We ran GGA-PBEsol on trigonal AlBN2 (P3m1, trigonal) (+2% biaxial strain in the (0001) plane, other dimensions held) and found that its harmonic average of the effective mass of holes over crystal directions is 0.788 mₑ, its E_strain is 11.37 meV per atom and its mean in-plane stress σ_∥ (positive = tensile) is 10.89 GPa.

When CdZn2S2Se (P3m1) (+1.2% biaxial strain in the (0001) plane) is calculated with PBE+D3(BJ), the harmonic average of the effective mass of holes over crystal directions is 0.347 mₑ.

We ran LDA on monoclinic In2BrI (Cm, monoclinic) (+1% biaxial strain in the (001) plane) and found that its harmonic average of the effective mass of holes over crystal directions is 0.199 mₑ, its E_strain is 0.659 meV per atom and its mean in-plane stress σ_∥ (positive = tensile) is 0.360 GPa.

When orthorhombic LaLuAl2O6 (Imm2, orthorhombic) (-0.5% biaxial strain in the (100) plane) is calculated with GGA-PBEsol (remark: doubtful), the harmonic average of the effective mass of holes over crystal directions is 1.006 mₑ.

We ran GLLB-SC on chalcopyrite ZnSnP2 (I-42d, tetragonal) and found that its harmonic average of the effective mass of holes over crystal directions is 0.190 mₑ.

When orthorhombic WMo3Se8 (Imm2, orthorhombic) (-0.8% biaxial strain in the (010) plane) is calculated with GFN1-xTB (tight binding), the harmonic average of the effective mass of holes over crystal directions is 1.333 mₑ.

We ran GGA-PBE on 24R-ZnS and found that its harmonic average of the effective mass of holes over crystal directions is 0.394 mₑ. As measured, ZnS (phase not stated) has a hole mass of 0.57 m_e (weighted average).

We ran PBE+D3(BJ) on monoclinic W4S3Se5 (Pm, monoclinic) (+3.6% shear strain between [010] and [001]) and found that its harmonic average of the effective mass of holes over crystal directions is 0.746 mₑ, its E_strain is 1.715 meV per atom and its shear stress component is 0.776 GPa.

When anti-Ruddlesden-Popper Sr4Sb2O is calculated with WC, the harmonic average of the effective mass of holes over crystal directions is 0.265 mₑ.

When alpha-AlH3 is calculated with PW91 (remark: doubtful), the harmonic average of the effective mass of holes over crystal directions is 3.982 mₑ.

When W4S5Se3 (P3m1) (-2% biaxial strain in the (0001) plane) is calculated with GFN1-xTB (tight binding), the harmonic average of the effective mass of holes over crystal directions is 0.846 mₑ, the E_strain is 10.35 meV per atom and the mean in-plane stress σ_∥ (positive = tensile) is -4.859 GPa.

We ran WC on cubic RbBr (Fm-3m, cubic) (on the lattice of KBr) and found that its harmonic average of the effective mass of holes over crystal directions is 1.126 mₑ.

We ran LDA on trigonal Hf2S3Se (P3m1, trigonal) and found that its harmonic average of the effective mass of holes over crystal directions is 0.281 mₑ.

We ran r²SCAN on tetragonal KLaZr2O6 (I-42m, tetragonal) (+2.4% biaxial strain in the (001) plane, other dimensions held) and found that its harmonic average of the effective mass of holes over crystal directions is 1.417 mₑ and its mean in-plane stress σ_∥ (positive = tensile) is 7.871 GPa.

When KTaO3 (Pm-3m) (-3% biaxial strain in the (001) plane) is calculated with GGA-PBEsol (remark: doubtful), the harmonic average of the effective mass of holes over crystal directions is 1.411 mₑ.

We ran GGA-PBEsol on rhombohedral Cu2TaNbO6 (R3, rhombohedral) (at 6 GPa) and found that its harmonic average of the effective mass of holes over crystal directions is 2.153 mₑ.

When LaBiAl2O6 (R32) (+1.5% biaxial strain in the (0001) plane) is calculated with GGA-PBE, the harmonic average of the effective mass of holes over crystal directions is 1.736 mₑ, the E_strain is 5.894 meV per atom and the mean in-plane stress σ_∥ (positive = tensile) is 5.867 GPa.

When trigonal Mg3Zn3S5Se (P3m1, trigonal) is calculated with revPBE, the harmonic average of the effective mass of holes over crystal directions is 0.467 mₑ.

We ran GGA-PBEsol on a 2D sheet of Hf3S5Se (-0.75% biaxial strain in its plane) and found that its harmonic average of the effective mass of holes over crystal directions is 0.226 mₑ, its E_strain is 1.435 meV per atom and its average in-plane stress σ_2D (+ tensile, − compressive) is -0.753 N/m.

When rhombohedral PbCdSe2 (R-3m, rhombohedral) is calculated with r²SCAN, the harmonic average of the effective mass of holes over crystal directions is 0.483 mₑ.

We ran PW91 on trigonal Ga3AlIn2N6 (P31m, trigonal) (+3% uniaxial strain along [1-100]) and found that its harmonic average of the effective mass of holes over crystal directions is 0.376 mₑ.

When monoclinic In2Sn2O7 (C2/m, monoclinic) (at 6 GPa) is calculated with GGA-PBEsol, the harmonic average of the effective mass of holes over crystal directions is 2.409 mₑ.

We ran GGA-PBEsol on a 2D sheet of GeS and found that its harmonic average of the effective mass of holes over crystal directions is 0.178 mₑ.

When monoclinic CaBrCl (P2/m, monoclinic) (+1.2% biaxial strain in the (001) plane) is calculated with GGA-PBEsol (remark: doubtful), the harmonic average of the effective mass of holes over crystal directions is 1.972 mₑ.